{"compound": "CoAs2", "space_group": "P21/c", "system": "(001) surface, 10.6 Å film", "method": "PBEsol", "average nearest-neighbour interatomic distance [angstrom]": 2.274, "film thickness (nucleus to nucleus) [angstrom]": 8.680, "smallest interatomic separation [angstrom]": 2.233}